adsorption system of F₂ on hydroxylated HfO₂(001) (monoclinic phase), 7.6 bridging OH nm^-2 (molecular adsorption, coverage 0.95 nm⁻²) was studied in r2SCAN+rVV10 (remark: at best metastable, as a reacted form is lower in r2SCAN+rVV10), where its total Bader charge summed over the adsorbate atoms, net of nuclear charge equals -0.13 e and its vacuum level shift upon adsorption equals 0.33 eV.
Within rev-vdW-DF2, SiHI₂ on Ni/Si-terminated NiSi(111) in the presence of preadsorbed PF₃ (2.6 × 10¹⁴ cm⁻²) (simulation cell of 1.16 nm² in the surface plane) (remark: an adsorbed state may be short-lived) is found to have a q_Bader(ads) of -0.15 e, a ΔΦ (after minus before adsorption) of -0.13 eV and a maximum harmonic vibrational wavenumber of the adsorbate of 2171 1/cm.
Ir(MeCp)(cod) adsorbed on Ir(111) precovered with 7.4 O per nm² (1.61 nm² cell, cod: 1,5-cyclooctadiene) was studied in rev-vdW-DF2 (remark: includes a transfer of charge that depends on the cell, and is probably overstated), where its q_Bader(ads) equals 0.51 e, its ΔΦ (after minus before adsorption) equals -1.52 eV and its maximum harmonic vibrational wavenumber of the adsorbate equals 3158 1/cm.
HCO adsorbed on Mo(110) precovered with 1.1 PhMe per nm² (simulation cell of 1.75 nm² in the surface plane) was studied in rev-vdW-DF2, where its q_Bader(ads) equals -1.21 e, its ΔΦ (after minus before adsorption) equals -0.02 eV and its maximum harmonic vibrational wavenumber of the adsorbate equals 2928 1/cm.
Within r2SCAN+rVV10, iPrOH adsorbed on hydroxylated wurtzite ZnO(0001), with 5.6 bridging OH per nm² (molecular adsorption, coverage 0.92 nm⁻²) (remark: the slab has an unscreened polarization field; at best metastable, as a reacted form is lower in r2SCAN+rVV10; a bond of the surface opens) is found to have a total Bader charge summed over the adsorbate atoms, net of nuclear charge of -0.03 e and a vacuum level shift upon adsorption of 0.36 eV.
N₂H₄ adsorbate on a bare hexagonal La₂O₃(0001) slab (molecular adsorption, coverage 0.83 nm⁻²) was studied in r2SCAN+rVV10, where its total Bader charge summed over the adsorbate atoms, net of nuclear charge equals 0.02 e and its vacuum level shift upon adsorption equals -0.44 eV.
Within rev-vdW-DF2, the Si-terminated HfSi(210) slab with COH adsorbed (bulk axes b < c < a) is found to have a q_Bader(ads) of -1.46 e, a work function change upon adsorption at one adsorbate per 1.07 nm² of -0.10 eV and a maximum harmonic vibrational wavenumber of the adsorbate of 3497 1/cm.
SiH2I2 adsorbed on Si-terminated PtSi(011) (axes b < a < c) precovered with 3.8 CH3 per nm² (1.58 nm² cell) was studied in rev-vdW-DF2, where its q_Bader(ads) equals 0.00 e, its ΔΦ (after minus before adsorption) equals 0.06 eV and its maximum harmonic vibrational wavenumber of the adsorbate equals 2179 1/cm.